DFT results

At the DFT-r2SCAN level, the Zr₃O₄Te₂ (001) surface (I4/mmm) shows a surface formation energy of 0.05 J/m2.
At the r2SCAN+U level, the Rb₂NiO₂ (211) surface (I4/mmm) shows a surface formation energy of 0.28 J/m2.
According to DFT-r2SCAN, the Fe₁₃Co₃ (211) surface (P4/mmm) has a surface formation energy of 2.74 J/m2.
At the DFT-r2SCAN level, the Be₈Sn₇GeAs₁₆ (102) surface (I4̄) (remark: may be polar) shows a surface formation energy of 0.89 J/m2.
At the DFT-r2SCAN level, the HfAg (001) surface (P4/nmm) shows a surface formation energy of 1.29 J/m2.
At the DFT-r2SCAN level, the Cu₃AlSe₄ (112) surface (I4̄2m) shows a surface formation energy of 0.48 J/m2.
According to DFT-r2SCAN, the (111) surface of CrAl7 (Fm-3m) has a surface formation energy of 1.00 J/m2.
According to r2SCAN+rVV10, the La₃CuSiS₇ (202̄1) surface (P6₃) has a surface formation energy of 0.91 J/m2.